DFT results

At the DFT-HSE06 level, tetragonal Ca2ZnGa3Al4 [#115] shows a density of states N(E) averaged over approximately EF ± 0.2 eV of 0.149 states/eV per atom.

According to DFT-PBEsol, hexagonal ZrTiSi [#189] has a density of states N(E) averaged over approximately EF ± 0.2 eV of 0.672 states/eV per atom, a G_Hill of 88.31 GPa, a Young's modulus E in the Hill approximation of 220.6 GPa, a second-order elastic constant C11 of 266.2 GPa, a second-order elastic constant C12 of 76.79 GPa and a second-order elastic constant C13 of 108.7 GPa.

According to DFT-r2SCAN, monoclinic La2Ag2O5 [#12] (external pressure of 4 GPa) has a density of states N(E) averaged over approximately EF ± 0.2 eV of 0.262 states/eV per atom.

At the DFT-r2SCAN level, RuRh2Zn [I-4m2] shows a density of states N(E) averaged over approximately EF ± 0.2 eV of 0.954 states/eV per atom, a mean Fermi velocity ⟨vF⟩ of 3.473 10⁵ m/s, an ωp ∥ c of 3.671 eV, a direction-averaged resistivity scaling figure of merit (ρ0λ) of 7.494 10⁻¹⁶ Ω m², a basal-plane ρλ of 6.384 10⁻¹⁶ Ω m² and a ρ × λ parallel to the c axis of 11.49 10⁻¹⁶ Ω m².

At the TPSS level, tetragonal Nb3Pd2 [#139] (-1.5% (001) biaxial strain) shows a density of states N(E) averaged over approximately EF ± 0.2 eV of 0.717 states/eV per atom.

According to r2SCAN+SOC, tetragonal ZrLiAg [#129] has a density of states N(E) averaged over approximately EF ± 0.2 eV of 0.346 states/eV per atom.

According to DFT-r2SCAN, D019 WIr3 (remark: doubtful) has a density of states N(E) averaged over approximately EF ± 0.2 eV of 0.581 states/eV per atom.

At the mBEEF level, tetragonal YTi2Mn3 [#123] (same cell size and shape as YTi2Ru3) (remark: doubtful) shows a density of states N(E) averaged over approximately EF ± 0.2 eV of 1.081 states/eV per atom, a spin polarization around the Fermi energy of -40.26 % and a largest local spin magnetic moment μ_spin of 3.311 μ_B.